{"compound": "a-InGaZnO (In:Ga:Zn = 1:1:2)", "system": "O atom (bonded to 1 In, 1 Ga and 2 Zn; 3.08 Å from the defect) at an O vacancy holding two H (charge 0; as two H on metals; the missing O was bonded to 2 In and 2 Zn; nearest metals Zn at 1.8 Å, In at 2.2 Å, In at 2.4 Å, Zn at 2.6 Å and Ga at 3.3 Å)", "method": "r²SCAN", "remark": "not checked against measurements; a learned potential made the glass; with the core hole its sign may differ", "initial-state oxygen 1s core-electron binding energy minus its mean value in the film without defects [eV]": 0.55, "initial-state contribution to the O 1s binding energy shift, referenced to the same atom with no defect present [eV]": 0.25}
{"compound": "amorphous In-Ga-Zn oxide (In:Ga:Zn = 1:1:4)", "system": "O atom (bonded to 3 Zn; 3.49 Å from the defect) at interstitial H (charge -1; as a hydroxyl; nearest metals Zn at 2.3 Å, Zn at 2.5 Å, Zn at 2.5 Å, Zn at 2.6 Å and Ga at 2.9 Å)", "method": "r²SCAN", "remark": "not checked against measurements; a learned potential made the glass; it may ionize in a larger cell; metals trap two of the electrons, and in HSE06 such forms are almost never as stable as charge +1; includes a lasting rearrangement of the glass; without the cell's charged background, about 0.2 eV higher per unit of positive charge; with the core hole its sign may differ", "initial-state oxygen 1s core-electron binding energy minus its mean value in the film without defects [eV]": -0.52, "initial-state contribution to the O 1s binding energy shift, referenced to the same atom with no defect present [eV]": -0.04}
{"compound": "amorphous In-Ga-O with In:Ga = 3:1", "system": "O atom (bonded to 3 In and 1 Ga; 3.91 Å from the defect) at an O vacancy holding one H (charge +1; as H on metal; the missing O was bonded to 3 In and 1 Ga; nearest metals Ga at 2.0 Å, In at 2.1 Å, In at 2.2 Å, In at 2.4 Å and In at 3.6 Å)", "method": "r²SCAN", "remark": "not checked against measurements; a learned potential made the glass; without the cell's charged background, about 0.2 eV higher per unit of positive charge; with the core hole its sign may differ", "initial-state oxygen 1s core-electron binding energy minus its mean value in the film without defects [eV]": -0.08, "initial-state contribution to the O 1s binding energy shift, referenced to the same atom with no defect present [eV]": 0.10}
{"compound": "amorphous In-Ga oxide (In:Ga = 1:2)", "system": "O atom (bonded to 2 In and 1 Ga; 2.61 Å from the defect) at an O vacancy holding one H (charge +1; as H on metal; the missing O was bonded to 2 Ga; nearest metals Ga at 1.8 Å, Ga at 2.0 Å, Ga at 2.7 Å, In at 3.3 Å and In at 3.6 Å)", "method": "r²SCAN", "remark": "not checked against measurements; a learned potential made the glass; without the cell's charged background, about 0.2 eV higher per unit of positive charge; with the core hole its sign may differ", "initial-state oxygen 1s core-electron binding energy minus its mean value in the film without defects [eV]": 0.01, "initial-state contribution to the O 1s binding energy shift, referenced to the same atom with no defect present [eV]": 0.35}